DFT results

Ca2Sn2Se3Te3 (No. 8) was studied in DFT (PBE), where its electronic density of states near the Fermi level (within about 0.2 eV) equals 0.190 states/eV per atom. Si2GeC (P-4m2) (+1.6% uniaxial strain along [110]) was studied in GFN1-xTB (tight binding), where its electronic density of states near the Fermi level (within about 0.2 eV) equals 0.098 states/eV per atom, its E_strained − E_unstrained equals 1.573 meV/atom and its uniaxial stress σ (positive in tension) equals 2.034 GPa. TiNbN2 (P4/mmm) (+1% uniaxial strain along [001], other dimensions held) was studied in r2SCAN meta-GGA, where its electronic density of states near the Fermi level (within about 0.2 eV) equals 0.429 states/eV per atom and its average Fermi velocity equals 8.442 10⁵ m/s. Ir3Te5Se (Cm) (-1.6% biaxial strain in the (010) plane) was studied in LAK, where its electronic density of states near the Fermi level (within about 0.2 eV) equals 0.182 states/eV per atom, its E_strained − E_unstrained equals 7.402 meV/atom and its average of the two in-plane principal stresses (tension taken as positive) equals -3.077 GPa. rock-salt HgO (No. 225) was studied in PBE+D3(BJ) (remark: doubtful), where its electronic density of states near the Fermi level (within about 0.2 eV) equals 0.258 states/eV per atom. hcp Nb was studied in rSCAN, where its electronic density of states near the Fermi level (within about 0.2 eV) equals 1.332 states/eV per atom. GeSb2Se4 (R-3m) (-1.5% biaxial strain in the (0001) plane) was studied in DFT (PBEsol) (remark: doubtful), where its electronic density of states near the Fermi level (within about 0.2 eV) equals 0.369 states/eV per atom. rock-salt YS (No. 225) was studied in revPBE, where its electronic density of states near the Fermi level (within about 0.2 eV) equals 0.447 states/eV per atom and its average Fermi velocity equals 8.909 10⁵ m/s.